First-principles data

- Ni3Sn2Sb2 in C2/m: PET-OMat-S (machine-learned potential) bulk modulus 98 GPa
- AlCu₆Ti in Pmm2, neutral Cu_Al, relative to the pure elements, supercell of 32 atoms: MACE-MPA-0 (machine-learned potential) formation energy 0.9 eV